{"formula": "Ga4AlP3Sb2", "sg": "Imm2", "xc": "PBEsol", "conduction-band effective mass [m0]": 0.13}
{"formula": "orthorhombic intermetallic Cu₃In₂Bi", "sg": "Amm2, orthorhombic", "case": "at a pressure of 2.5 GPa", "xc": "r2SCAN", "longest Bi–X distance (X = first-shell neighbor) [Å]": 3.032, "relative volume change [%]": -3.873}